Simulation summary

At the GW (G0W0 from r2SCAN) level, Cu2AlBSe4 (I-4) (-1.5% uniaxial strain along [001]) shows a calculated min. direct gap of 2.230 eV.

According to r2SCAN+D3(BJ)-ATM, AgCdAlSe3 (Cm) has a calculated min. direct gap of 0.898 eV.

According to DFT-HSE06, In2CS (I-42d) has a calculated min. direct gap of 1.468 eV.

At the DFT-PBEsol level, monoclinic BaTaNbO6 (Cm, no. 8) ([001] axis strained uniaxially by +0.75%) shows a calculated min. direct gap of 3.723 eV.